DFT results

LiBeAs (space group P63/mmc)
functional: DD-RSH-CAM
theoretical band-gap energy: 1.97 eV

HPbSeCl (space group C2/m)
functional: LDA
remark: doubtful: it includes the strain energy of another functional's geometry
enthalpy of formation: -0.59 eV/atom